At the DFT (r2SCAN) level, YPdCu$_2$Ga$_4$ (#166) shows a density of states at the Fermi energy of 0.33 per eV per atom.